Calculated properties

r2SCAN run on ordered YSi0.5Ge1.5 (#20) finished: Ge–neighbour distance averaged over the 3 closest atoms = 2.524 Å